First-principles data

## α-cristobalite SiO2(101) with 4.9 single silanols per nm², O atom (in Cl3H3HfO4Ta; bonded to H and Ta; donating an H bond to O) of the adsorbed product of the step Ta-O-H* + HfCl4 → Ta-O-HfCl3* + HCl (earlier: TaCl5 binds at O-H and loses Cl as HCl, then H2O replaces the grafted group's Cl with OH, releasing HCl (four times)), coverage 0.61 per nm²
PBEsol ΔSCF on r²SCAN+rVV10 geometries results
remark: its lab check passed, but had no case like this; the product may have lower forms
E_B(O 1s) (adsorbate-free surface E_vac = 0, calibrated to one experimental line): 537.48 eV
oxygen 1s core-electron binding energy shift (ΔCEBE) from the same level in the substrate: -0.46 eV

## hydroxylated α-Al2O3 (0001) facet with bridge-bonded OH at a surface concentration of 15.3/nm², surface O atom (bonded to H, and to P of the adsorbate; donating an H bond to O; 2.2 Å above the adsorbate-free surface's top heavy atom) beside reacted PF5 (split into F4HOP (with OH from the slab, with no bond to the surface) and F (on Al)), coverage 0.73 per nm²
r²SCAN ΔSCF on r²SCAN+rVV10 geometries results
remark: its lab check passed, but had no case like this; other products may be lower
E_B(O 1s) (adsorbate-free surface E_vac = 0, calibrated to one experimental line): 537.82 eV
oxygen 1s core-electron binding energy shift (ΔCEBE) from the same level in the substrate: 3.58 eV
initial-state term of ΔE_B(O 1s) relative to the substrate line: 2.45 eV
O 1s core-level shift from the substrate line (final-state part only): 1.13 eV

## hydroxylated monoclinic HfO2 (001) facet with 7.6 μ-OH groups per nm², O atom (in C5H7O2; bonded to C; accepting 2 H bonds from O) of reacted acetylacetone (enol) (split into C5H7O2 (on Hf) and H (on O)), coverage 0.95 per nm²
PBEsol ΔSCF on r²SCAN+rVV10 geometries results
remark: its lab check passed, but had no case like this; other products may be lower
E_B(O 1s) (adsorbate-free surface E_vac = 0, calibrated to one experimental line): 536.26 eV
oxygen 1s core-electron binding energy shift (ΔCEBE) from the same level in the substrate: 0.86 eV